{"compound": "HfPtS3Se", "space_group": "Pm", "system": "sheet, 2 layers", "method": "r²SCAN+D3(BJ)", "cleaving energy [J/m²]": 0.39}
{"compound": "tetragonal Sr2Cu(1 0 1)", "space_group": "I4/mcm", "system": "10.3 Å film", "method": "HISS", "remark": "doubtful: it includes the strain energy of another functional's geometry", "surface formation energy [J/m²]": 0.37}
{"compound": "monoclinic Ba3Cu6SiGe2", "space_group": "C2/m", "method": "HSE", "calculated energy gap [eV]": 0.00}
{"compound": "RuIr4", "space_group": "R-3m", "method": "r²SCAN", "average volume per atom [Å³/atom]": 14.1}